First-principles data

DFT-r2SCAN predicts that single Ta atom adsorbed on the bcc Mo(211) surface in each periodic cell (146 Å² surface cell) has a mean Mo-Ta bond length between added atoms and substrate of 2.81 angstrom.

r²SCAN + transition-state theory with r²SCAN vibrations predicts that the Sc adatom on Al-terminated L12 Al3Sc(210) (ideal cut, lowest-energy termination) (remark: this method missed its lab check on pure metals' adatoms; uses lower magnetic states in which it wasn't relaxed; this ideal face wouldn't be stable in equilibrium) has a log10 of the [001]-direction defect diffusion coefficient in cm²/s at 300 °C of -8.8.